DFT results

r²SCAN ΔSCF run on amorphous Ga-Zn mixed oxide with a molar Ga-to-Zn ratio of 1:5, Zn atom (neighbours O at 1.89, 1.97 and 2.12 Å; H at 1.62 Å; nearest metal Zn at 2.77 Å; 1.62 Å from the defect) at interstitial H (charge -1; as H on metal; nearest metals Zn at 1.6 Å, Zn at 1.8 Å, Zn at 3.0 Å, Zn at 3.0 Å and Zn at 3.2 Å) (remark: not checked against measurements; a learned potential made the glass; usually not the lowest form at this charge; without the cell's charged background, about 0.2 eV higher per unit of positive charge) finished: Zn 2p core-level binding energy shift relative to the Zn average in the defect-free film = -0.01 eV
HISS run on monoclinic HfO2, interstitial tungsten, total magnetic moment 1 μB for q = -1 and 0 μB for q = -2 finished: mass-weighted displacement ΔQ between charge states -1 and -2 = 5.88 amu^½ Å, maximum displacement of any atom between the q = -1 and q = -2 geometries = 0.33 Å
r²SCAN+rVV10//rev-vdW-DF2 run on reaction Co(acac)2* → Co(CH3C(O)CC(CH3)O)(acac)* + H* on Co/Si-terminated CoSi2(110), acac: acetylacetonate (remark: this method puts whole depositions too far uphill; may be bound too weakly, as this method favours another spin) finished: reaction energy at infinite separation of the adsorbed species = 0.66 eV
r2SCAN run on amorphous In-Ga mixed oxide with a molar In-to-Ga ratio of 1:5, O atom (bonded to 3 Ga; 2.52 Å from the defect) at an O vacancy holding one H (charge -1; as H on metal; the missing O was bonded to 1 In and 2 Ga; nearest metals Ga at 1.3 Å, Ga at 1.8 Å, In at 2.4 Å, Ga at 3.1 Å and Ga at 3.6 Å) (remark: not checked against measurements; a learned potential made the glass; the structure isn't a minimum in HSE06; it may ionize in a larger cell; metals trap two of the electrons, and in HSE06 such forms are almost never as stable as charge +1; without the cell's charged background, about 0.2 eV higher per unit of positive charge; with the core hole its sign may differ) finished: initial-state O 1s core-level binding energy shift relative to the O average in the defect-free film = -0.89 eV, initial-state O 1s core-level shift (CLS) from the same atom's binding energy in the pristine structure = -0.43 eV
r²SCAN+rVV10 run on Si(OEt)4 adsorbed on fluorinated rutile SnO2(110), with 4.7 terminal F and 4.7 bridging F per nm², not dissociated, surface concentration 0.78E14 cm-2 (remark: the gap nearly closes, so it's sensitive to the cell and method) finished: shortest nonbonded H···F distance between adsorbate H and surface F = 2.32 Å, largest change in carbon-oxygen bond length on adsorption = 0.017 Å
LAK on r²SCAN geometries run on amorphous-phase Ga2O3, O atom (bonded to 3 Ga; 2.91 Å from the defect) at interstitial H (charge -1; as H on metal; nearest metals Ga at 1.5 Å, Ga at 2.2 Å, Ga at 2.7 Å, Ga at 2.8 Å and Ga at 2.9 Å) (remark: such values missed their lab check; a learned potential made the glass; usually not the lowest form at this charge) finished: electric quadrupole coupling constant C_Q of the O-17 nucleus = 5.65 MHz
DD-PBE0 on HSE06 geometries run on gallium nitride GaN, manganese–aluminum complex (Mn_Ga–Al_Ga), charge +1, spin 3/2, about C1 symmetry, nucleus: Ga with 4 N at 1.94 to 2.00 Å, 3.2 Å from the atom with the most spin (remark: the isotropic part lacks core polarization) finished: A_iso(⁶⁹Ga) = 26.3 MHz, dipolar hyperfine coupling T(⁶⁹Ga) (A∥ = A_iso + 2T) = 1.48 MHz
PBEsol ΔSCF on r²SCAN+rVV10 geometries run on ZrO2(-111) (monoclinic, hydroxylated, bridging OH at 4.5 nm⁻²), Ga atom (bonded to 3 C, and to O of the surface) of intact adsorbed GaEt3, adsorbed at an areal density of 0.75/nm² (remark: its lab check passed, but had no case like this; its calibration, in a metal, may not carry over; a bond of the surface opens) finished: BE(Ga 2p3/2) relative to E_vac of the surface prior to adsorption (single-line experimental calibration) = 1120.51 eV
RPBE//rev-vdW-DF2 run on reaction Al(iPr-amd)Cl* → AlCl* + iPr-amd* on Al-terminated NiAl(100), iPr-amd: N,N'-diisopropylacetamidinate (remark: DFT didn't follow the whole path) finished: energy barrier for the surface reaction from the adsorbed initial state = 0.92 eV
r²SCAN molecular dynamics run on amorphous SiO2 surface with a free OH density of 1.4 nm⁻², recoil ejection of Si(OH) from the surface, Si(OH) recoiling as a unit along the outward normal, bound to the surface by 3 Si–O bonds, its Si initially 1.05 Å below the uppermost atom, 1.45 nm² supercell at 0 K (remark: not checked against measurements; a learned potential made the glass) finished: kinetic energy left in the outward centre-of-mass motion of SiO2(OH) once free of the surface, estimated for a recoil of 20.29 eV = 0.66 eV, kinetic energy left in the outward centre-of-mass motion of SiO2(OH) once free of the surface, estimated for a recoil of 21.41 eV = 1.20 eV
r2SCAN run on diffusion of the pair of substitutional B and a vacancy on Si sites along the (011) twin boundary in C54 TiSi2, axis convention a < b < c (shortest to longest) (remark: not checked against measurements) finished: diffusion barrier along [100] = 1.21 eV, diffusion barrier along [01-1] = 0.88 eV, lowest activation energy for migration along the boundary minus that in the bulk = -0.09 eV, migration barrier in the easiest direction minus the bulk's, plus the segregation energy = -0.44 eV
r²SCAN+rVV10 run on one gallium atom on an unsupported 1H-WS2 monolayer with two neighbouring columns of sulfur removed, where the atom settles on the sheet finished: atoms-in-molecules (AIM) charge on Ga = 0.41 e, site-projected moment of Ga (Hirshfeld scheme) = 0.04 μ_B, total magnetisation = 1 μ_B, shortest Ga–S interatomic distance = 2.65 Å, shortest Ga–W interatomic distance = 2.85 Å
ωB97M-V/C-PCM//B3LYP-D4 run on the aqueous cleavage of the Si-O bond of Si(OSiH3)2(O⁻)-OSiH3 (a cluster model of SiO2 in an alkali) by acid hydrolysis with H3O⁺, 3 further explicit waters, etchant at 1 mol/L, associative path (remark: this method missed its lab check) finished: ΔG‡ at 25 °C (maximum rise in G from the reactants or any prior minimum) = 70.1 kJ/mol, base-10 logarithm of the per-bond Eyring rate in s⁻¹ at 25 °C and an etchant concentration of 1 mol L⁻¹ = 0.5
r²SCAN+rVV10 run on Ru(0001) with hcp-site O at one-quarter-monolayer coverage in a (2×2) arrangement, band of the antisymmetric C-H stretch of CH3 bonded to N (the lower in wavenumber of 2 such; 4 modes per cell) at the reacting site after the step Ti(NMe2)4 → Ti(NMe2)3* + NMe2*, cell covering 1.0 square nanometres (remark: such values missed their lab check in r2SCAN+rVV10; the product may have lower forms) finished: intensity-weighted average harmonic wavenumber = 2971 cm^-1, anharmonic wavenumber ν̃_anh (Morse approximation) = 2840 cm^-1, harmonic wavenumber with deuterium substituted for hydrogen = 2198 cm^-1
PBEsol run on (In + Sb)-doped rutile TiO2 (16-f.u. cell, Ti sites substituted with 1 In and 1 Sb), most stable of the configurations tested, unstressed, monoclinic Cm (remark: not checked against measurements; the rutile cell can't hold a distortion that may lower it) finished: lowest zone-centre optical mode frequency (48-atom cell, LO–TO splitting neglected) = 20 cm^-1, ω_max(Γ) (optical modes, 48-atom cell, no LO-TO splitting) = 796 cm^-1
ωB97M-V/SMD//B3LYP-D4 run on aqueous cleavage of the Si-Sb bond of Si(OH)3-SbH2 (a cluster model of antimony-doped silicon) by F⁻, associative pathway, 3 additional explicit waters, etchant concentration 1 mol/L (remark: this method missed its lab check) finished: gas-phase electronic contribution to ΔG‡ at 25 °C = -132.1 kJ/mol, implicit solvation contribution to the free energy barrier at 25 °C = 90.3 kJ/mol, ZPE part of the Gibbs barrier (25 °C) = 16.7 kJ/mol, finite-temperature enthalpy correction to the Gibbs free energy barrier (without ZPVE) at 25 °C = -5.1 kJ/mol, entropy term (-TΔS) of the free energy barrier at 25 °C = 66.9 kJ/mol
rev-vdW-DF2 run on Al on Se's site in free-standing monolayer InSe (remark: such values missed their lab check) finished: transition level ε(1-/0) measured from the VBM = 1.16 eV, transition level ε(1-/0) measured down from the CBM = 0.30 eV, vacuum-referenced (0/-1) charge transition level = -5.00 eV
r2SCAN run on amorphous In-Ga mixed oxide with a molar In-to-Ga ratio of 2:1, O atom (bonded to 1 In and 2 Ga; 3.13 Å from the defect) at an O vacancy holding one H (charge +1; as H on metal; the missing O was bonded to 2 In and 1 Ga; nearest metals Ga at 1.9 Å, In at 2.1 Å, In at 2.4 Å, Ga at 3.0 Å and In at 3.1 Å) (remark: not checked against measurements; a learned potential made the glass; without the cell's charged background, about 0.2 eV higher per unit of positive charge; with the core hole its sign may differ) finished: initial-state O 1s core-level binding energy shift relative to the O average in the defect-free film = 0.69 eV, initial-state O 1s core-level shift (CLS) from the same atom's binding energy in the pristine structure = 0.04 eV
LAK on r²SCAN geometries run on amorphous Ga-Zn mixed oxide with a molar Ga-to-Zn ratio of 2:1, Ga atom (bonded to 4 O; 3.37 Å from the defect) at interstitial H (charge -1; as H on metal; nearest metals Zn at 1.7 Å, Ga at 1.7 Å, Ga at 2.8 Å, Ga at 3.0 Å and Ga at 3.4 Å) (remark: such values missed their lab check; a learned potential made the glass; usually not the lowest form at this charge) finished: C_Q (e²qQ/h) of ⁷¹Ga = 7.3 MHz
r2SCAN run on Ti-site Pt in amorphous Ti42Si8N50, mean value over the sites sampled (remark: not checked against measurements; a learned potential made the glass; some hops don't start from their lowest state; sites were chosen for an easy hop of the host's atom) finished: energy barrier for hopping into an adjacent Ti vacancy = 0.83 eV
one-shot HSE06 on r²SCAN+rVV10 orbitals and geometries run on t-ZrO2 (101) slab in vacuum (P42/nmc, 6 cation layers), indexed on a 3.6 × 3.6 × 5.2 Å cell, bare, doped with 1 La for Zr and 1 F for O per 45 Å² cell, dopants in the middle layers (remark: not checked against measurements; the k-mesh can miss a band edge) finished: IE (higher-E_vac face) = 7.91 eV, ionisation energy on the lower-vacuum-level side = 7.69 eV, E_vac − E_CBM at the surface with the higher vacuum level = 2.54 eV, electron affinity (EA) on the lower-vacuum-level side = 2.32 eV, calculated electronic band gap (counting any surface states) = 5.36 eV
r2SCAN run on amorphous Ga-Zn mixed oxide with a molar Ga-to-Zn ratio of 1:2, O atom (bonded to 4 Zn; 3.14 Å from the defect) at interstitial H (charge -1; as H on metal; nearest metals Zn at 1.6 Å, Ga at 2.9 Å, Zn at 3.0 Å, Zn at 3.2 Å and Ga at 3.4 Å) (remark: not checked against measurements; a learned potential made the glass; usually not the lowest form at this charge; without the cell's charged background, about 0.2 eV higher per unit of positive charge; with the core hole its sign may differ) finished: initial-state O 1s core-level binding energy shift relative to the O average in the defect-free film = -0.18 eV, initial-state O 1s core-level shift (CLS) from the same atom's binding energy in the pristine structure = -0.12 eV
RPBE run on a Si dangling bond (backed by two Si and one O) near the interface of HfO2 on Si(001), 0.4 Å into the Si from interface 1, the upper (001) face of Si against HfO2, total charge 0, reaction: Si-F + H2O → Si-OH + HF (remark: one path at one site in one model; an end point may not be fully relaxed; more than one step, with one saddle converged; not checked against measurements) finished: energy of the activated complex (ref. charge-neutral passivated site alone and free H2O) = 1.46 eV
RPBE//rev-vdW-DF2 run on loss of one N atom from adsorbed N2O to the Rh(111) surface, leaving NO* and N*, at an oxygen precoverage of 9.9 atoms per nm², 1.01 nm² of surface per periodic cell (remark: the layer rearranges into a higher form than its reference, and a lower one may exist; the barrier may be far too high, as the path may not begin at the reactant's lowest pose; the search may have missed a lower arrangement of the layer; the saddle is mainly another motion than the bond's breaking) finished: activation energy of the reverse reaction from the separately adsorbed products = 0.81 eV